DFT results

Formula; System; Theory; Fraction of the mode's kinetic energy localized on the defect's Be atom; Mode kinetic energy fraction on N at 1.60 Å from the defect's Be; Mode kinetic energy fraction on N at 1.62 Å from the defect's Be; Angle between the c axis and the displacement of the defect Be atom [degrees]
α-GaN; Fe–Be complex (Fe_Ga–Be_i), charge 0, Cs symmetry, local vibrational mode: the highest of 4 found about its light atoms; r2SCAN; 0.66; 0.19; 0.13; 29